First-principles data

1. Zr4CoAl in P4/mcc, no. 124: DFT (r2SCAN) EFG tensor eigenvalue V_zz for Zr 7.90 ×10²¹ V/m², electric field gradient asymmetry η at the zirconium nucleus 0.44, size of the Zr NMR quadrupolar coupling C_Q 33.6 MHz, highest ν_NQR(Zr) 9.74 MHz, EFG tensor eigenvalue V_zz for Co -2.98 ×10²¹ V/m², electric field gradient asymmetry η at the cobalt nucleus 0.00
2. Ta2Co5AlB2 in P4/mbm, no. 127: DFT (r2SCAN) EFG tensor eigenvalue V_zz for Ta 17.7 ×10²¹ V/m², electric field gradient asymmetry η at the tantalum nucleus 0.32, size of the Ta NMR quadrupolar coupling C_Q 1357 MHz, highest ν_NQR(Ta) 288 MHz, EFG tensor eigenvalue V_zz for Al 0.46 ×10²¹ V/m², electric field gradient asymmetry η at the aluminum nucleus 0.00
3. C10H24Cl2GeP2 in C2/c: r2SCAN+rVV10 EFG tensor eigenvalue V_zz for Ge -15.0 ×10²¹ V/m², electric field gradient asymmetry η at the germanium nucleus 0.98, size of the Ge NMR quadrupolar coupling C_Q 71.3 MHz, highest ν_NQR(Ge) 10.9 MHz, EFG tensor eigenvalue V_zz for P -3.91 ×10²¹ V/m², electric field gradient asymmetry η at the phosphorus nucleus 0.32
4. La3AgSiSe7 in P6_3, no. 173: DFT (r2SCAN) EFG tensor eigenvalue V_zz for Ag 15.3 ×10²¹ V/m², electric field gradient asymmetry η at the silver nucleus 0.00, EFG tensor eigenvalue V_zz for La -6.71 ×10²¹ V/m², electric field gradient asymmetry η at the lanthanum nucleus 0.83, size of the La NMR quadrupolar coupling C_Q 33.4 MHz, highest ν_NQR(La) 6.64 MHz
5. Pd2Pt5Al in I4/mmm, no. 139: DFT (r2SCAN) EFG tensor eigenvalue V_zz for Pd 0.23 ×10²¹ V/m², electric field gradient asymmetry η at the palladium nucleus 0.00, size of the Pd NMR quadrupolar coupling C_Q 3.71 MHz, highest ν_NQR(Pd) 1.11 MHz, EFG tensor eigenvalue V_zz for Al -0.57 ×10²¹ V/m², electric field gradient asymmetry η at the aluminum nucleus 0.00
6. Rb3Mg2Br2Cl5 in I4/mmm: r2SCAN+rVV10 EFG tensor eigenvalue V_zz for Mg -0.092 ×10²¹ V/m², electric field gradient asymmetry η at the magnesium nucleus 0.00, size of the Mg NMR quadrupolar coupling C_Q 0.443 MHz, highest ν_NQR(Mg) 0.133 MHz, EFG tensor eigenvalue V_zz for Br 9.54 ×10²¹ V/m², electric field gradient asymmetry η at the bromine nucleus 0.00
7. Ta2CrPt9 in P4/mmm, no. 123: DFT (r2SCAN) EFG tensor eigenvalue V_zz for Ta -1.91 ×10²¹ V/m², electric field gradient asymmetry η at the tantalum nucleus 0.00, size of the Ta NMR quadrupolar coupling C_Q 146 MHz, highest ν_NQR(Ta) 31.3 MHz, EFG tensor eigenvalue V_zz for Cr -2.46 ×10²¹ V/m², electric field gradient asymmetry η at the chromium nucleus 0.00
8. Sc2CuN in Cmcm, no. 63: DFT (r2SCAN) EFG tensor eigenvalue V_zz for Cu -5.96 ×10²¹ V/m², electric field gradient asymmetry η at the copper nucleus 0.44, size of the Cu NMR quadrupolar coupling C_Q 31.7 MHz, highest ν_NQR(Cu) 16.4 MHz, EFG tensor eigenvalue V_zz for N 0.51 ×10²¹ V/m², electric field gradient asymmetry η at the nitrogen nucleus 0.51
9. TlHPO3 in P2_1/c, no. 14: DFT (r2SCAN) EFG tensor eigenvalue V_zz for P 3.75 ×10²¹ V/m², electric field gradient asymmetry η at the phosphorus nucleus 0.27
10. Ba2SrAlO in P4/mmm: r2SCAN+rVV10 EFG tensor eigenvalue V_zz for Ba -10.0 ×10²¹ V/m², electric field gradient asymmetry η at the barium nucleus 0.34, size of the Ba NMR quadrupolar coupling C_Q 57.3 MHz, highest ν_NQR(Ba) 29.2 MHz, EFG tensor eigenvalue V_zz for Sr -13.1 ×10²¹ V/m², electric field gradient asymmetry η at the strontium nucleus 0.00
11. FeNiCuGe2 in Pmma, no. 51: DFT (r2SCAN) EFG tensor eigenvalue V_zz for Cu 3.90 ×10²¹ V/m², electric field gradient asymmetry η at the copper nucleus 0.37, size of the Cu NMR quadrupolar coupling C_Q 20.7 MHz, highest ν_NQR(Cu) 10.6 MHz
12. PuRuB4 in Pbam, no. 55: DFT (r2SCAN) EFG tensor eigenvalue V_zz for Ru 3.42 ×10²¹ V/m², electric field gradient asymmetry η at the ruthenium nucleus 0.81, size of the Ru NMR quadrupolar coupling C_Q 38.0 MHz, highest ν_NQR(Ru) 10.4 MHz
13. Cs5CaNi4F15 in P6_3/mmc, no. 194: r2SCAN+U EFG tensor eigenvalue V_zz for Ca 1.03 ×10²¹ V/m², electric field gradient asymmetry η at the calcium nucleus 0.00, size of the Ca NMR quadrupolar coupling C_Q 1.02 MHz, highest ν_NQR(Ca) 0.218 MHz
14. Cs3Mo2Br9 in P6_3/mmc, no. 194: r2SCAN+U+rVV10 EFG tensor eigenvalue V_zz for Mo -0.112 ×10²¹ V/m², electric field gradient asymmetry η at the molybdenum nucleus 0.17, size of the Mo NMR quadrupolar coupling C_Q 0.060 MHz, highest ν_NQR(Mo) 0.018 MHz
15. LiRuBr6 in C2/m, no. 12: r2SCAN+rVV10 EFG tensor eigenvalue V_zz for Li 0.15 ×10²¹ V/m², electric field gradient asymmetry η at the lithium nucleus 0.18, size of the Li NMR quadrupolar coupling C_Q 0.145 MHz, highest ν_NQR(Li) 0.073 MHz, EFG tensor eigenvalue V_zz for Ru -2.85 ×10²¹ V/m², electric field gradient asymmetry η at the ruthenium nucleus 0.56
16. Na2MnInSe4 in P2/m, no. 10: DFT (r2SCAN) EFG tensor eigenvalue V_zz for Mn -0.45 ×10²¹ V/m², electric field gradient asymmetry η at the manganese nucleus 0.54, size of the Mn NMR quadrupolar coupling C_Q 3.58 MHz, highest ν_NQR(Mn) 1.02 MHz, EFG tensor eigenvalue V_zz for In -1.66 ×10²¹ V/m², electric field gradient asymmetry η at the indium nucleus 0.15